DFT results

Q: What does HSE06 give for hydrogen in an interstitial position complexed with beryllium replacing gallium in monoclinic Ga2O3 (charge +1, spin 1/2, on the Ga site with 4 O at a mean 1.84 Å, about C1 symmetry, nucleus: Be with 4 O at 1.58 to 1.79 Å, part of the defect, 1.73 Å from the atom with the most spin)?
A: The net p spin on the atom (in its PAW sphere) is -0.006 electrons.

Task: estimate the HSE06 result for Lu on Hf's site next to a vacancy of O in monoclinic HfO2 (P21/c) (charge 0, spin 1/2, on the O site with 3 Hf at a mean 2.08 Å, about C1 symmetry, nucleus: O with 2 Hf at 2.02 to 2.04 Å and 1 Lu at 2.21 Å, 3.67 Å from the atom with the most spin).
Answer: net p spin on the atom (in its PAW sphere) 0.010 electrons

Task: estimate the HSE06 result for zinc replacing aluminum complexed with nitrogen replacing oxygen in sapphire (Al2O3) (charge -1, spin 1/2, about C1 symmetry, nucleus: O with 3 Al at 1.82 to 1.92 Å and 1 Zn at 1.96 Å, 2.9 Å from the atom with the most spin).
Answer: net p spin on the atom (in its PAW sphere) 0.022 electrons

Q: What does HSE06 give for nitrogen replacing oxygen complexed with aluminum replacing silicon in hafnon (HfSiO4) (charge +1, spin 1/2, about C1 symmetry, nucleus: O with 1 N at 1.43 Å, 1 Si at 1.75 Å and 2 Hf at 2.42 to 2.43 Å, 1.43 Å from the atom with the most spin) (remark: this charge is never the stable one)?
A: The net p spin on the atom (in its PAW sphere) is 0.030 electrons.

Task: estimate the HSE06 result for oxygen in an interstitial position complexed with magnesium replacing silicon in beta-Si3N4 (P63/m, #176) (charge -1, spin 1/2, about Cs symmetry, nucleus: O with 1 N at 1.34 Å and 1 Mg at 2.25 Å, part of the defect and with the most spin).
Answer: net p spin on the atom (in its PAW sphere) 0.504 electrons

Task: estimate the HSE06 result for cobalt replacing gallium in hexagonal GaN (charge +1, spin 5/2, about C3v symmetry, nucleus: N with 1 Co at 1.91 Å and 3 Ga at 1.98 to 1.99 Å, 1.91 Å from the atom with the most spin, mean of 3 alike).
Answer: net p spin on the atom (in its PAW sphere) 0.248 electrons

Q: What does HSE06 give for sodium in an interstitial position complexed with tin replacing silicon in α-quartz SiO2 (charge 0, spin 1/2, about C1 symmetry, nucleus: O with 1 Si at 1.59 Å and 1 Sn at 1.99 Å, 1.99 Å from the atom with the most spin)?
A: The net p spin on the atom (in its PAW sphere) is 0.137 electrons.

Q: What does HSE06 give for hydrogen in an interstitial position complexed with sulfur replacing nitrogen in BN (F-43m, #216) (charge +1, spin 1/2, about Cs symmetry, nucleus: N with 4 B at 1.52 to 1.58 Å, 3.92 Å from the atom with the most spin) (remark: this charge is never the stable one)?
A: The net p spin on the atom (in its PAW sphere) is 0.008 electrons.

Task: estimate the HSE06 result for sulfur replacing nitrogen complexed with oxygen replacing nitrogen in wurtzite AlN (charge +1, spin 1/2, about C1 symmetry, nucleus: O with 4 Al at 1.87 to 2.04 Å, part of the defect, 1.97 Å from the atom with the most spin) (remark: this charge is never the stable one).
Answer: net p spin on the atom (in its PAW sphere) 0.049 electrons

Q: What does HSE06 give for zinc replacing hafnium in ordered Hf0.5Zr0.5O2 (Pc, #7) (polar orthorhombic phase, Hf and Zr in alternate (001) planes, charge -1, spin 1/2, about C1 symmetry, nucleus: O with 2 Hf at 2.02 to 2.22 Å and 1 Zr at 2.17 Å, 2.59 Å from the atom with the most spin) (remark: this charge is never the stable one)?
A: The net p spin on the atom (in its PAW sphere) is 0.065 electrons.

Task: estimate the HSE06 result for Zn on La's site in hexagonal La2O3 (P-3m1) (charge +2, spin 3/2, about C3v symmetry, nucleus: O with 1 Zn at 2.00 Å and 3 La at 2.43 to 2.61 Å, 3.13 Å from the atom with the most spin, mean of 3 alike) (remark: a lower, rearranged state exists; the ground state is unsure).
Answer: net p spin on the atom (in its PAW sphere) 0.053 electrons

Task: estimate the HSE06 result for fluorine replacing oxygen complexed with arsenic replacing germanium in rutile GeO2 (P42/mnm, #136) (charge +1, spin 1/2, about Cs symmetry, nucleus: O with 1 As at 1.78 Å and 2 Ge at 1.93 to 1.95 Å, 1.78 Å from the atom with the most spin) (remark: this charge is never the stable one).
Answer: net p spin on the atom (in its PAW sphere) 0.023 electrons

Q: What does HSE06 give for fluorine in an interstitial position complexed with lithium replacing zinc in InGaZnO4 (P2/m, #10) (Ga and Zn ordered in rows, charge +1, spin 3/2, about C1 symmetry, nucleus: O with 2 Ga at 1.83 to 2.05 Å and 1 Zn at 2.21 Å, with the most spin)?
A: The net p spin on the atom (in its PAW sphere) is 0.543 electrons.

Q: What does HSE06 give for phosphorus replacing silicon complexed with aluminum replacing silicon in Si2N2O (Cmc21, #36) (charge +1, spin 1/2, about C1 symmetry, nucleus: N with 2 Si at 1.76 to 1.77 Å and 1 Al at 1.92 Å, with the most spin)?
A: The net p spin on the atom (in its PAW sphere) is 0.494 electrons.

Q: What does HSE06 give for tantalum replacing zirconium complexed with magnesium replacing zirconium in monoclinic ZrO2 (P21/c, #14) (charge 0, spin 1/2, about C1 symmetry, nucleus: O with 3 Zr at 2.06 to 2.22 Å, 2.64 Å from the atom with the most spin) (remark: this charge is never the stable one)?
A: The net p spin on the atom (in its PAW sphere) is 0.055 electrons.

Task: estimate the HSE06 result for nitrogen replacing oxygen complexed with lanthanum replacing zirconium in zircon-type ZrSiO4 (charge +1, spin 1/2, about C1 symmetry, nucleus: O with 1 Si at 1.60 Å and 2 Zr at 2.12 to 2.50 Å, 2.28 Å from the atom with the most spin) (remark: a lower, rearranged state exists).
Answer: net p spin on the atom (in its PAW sphere) 0.096 electrons

Task: estimate the HSE06 result for an oxygen monovacancy complexed with copper replacing zinc in wurtzite ZnO (P63mc, #186) (charge 0, spin 1/2, about Cs symmetry, nucleus: O with 1 Cu at 1.95 Å and 3 Zn at 1.97 to 2.00 Å, 1.95 Å from the atom with the most spin, mean of 2 alike) (remark: this charge is never the stable one).
Answer: net p spin on the atom (in its PAW sphere) 0.043 electrons

Q: What does HSE06 give for In on Sn's site next to interstitial H in rutile SnO2 (P42/mnm) (charge +1, spin 1/2, about C1 symmetry, nucleus: O with 2 Sn at 2.17 to 2.18 Å and 1 In at 2.30 Å, with the most spin)?
A: The net p spin on the atom (in its PAW sphere) is 0.715 electrons.

Q: What does HSE06 give for hydrogen in an interstitial position complexed with beryllium replacing silicon in 4H-SiC (P63mc, #186) (4H polytype, charge 0, spin 1/2, on the quasi-cubic site of Si, about C1 symmetry, nucleus: Be with 1 H at 1.65 Å and 3 C at 1.74 to 1.93 Å, part of the defect, 1.93 Å from the atom with the most spin)?
A: The net p spin on the atom (in its PAW sphere) is 0.036 electrons.

Task: estimate the HSE06 result for nickel replacing yttrium in cubic Y2O3 (Ia-3, #206) (charge 0, spin 1/2, on the Y site with 6 O at a mean 2.28 Å, about Ci symmetry, nucleus: O with 3 Y at 2.20 to 2.25 Å and 1 Ni at 2.33 Å, 2.33 Å from the atom with the most spin, mean of 2 alike).
Answer: net p spin on the atom (in its PAW sphere) 0.054 electrons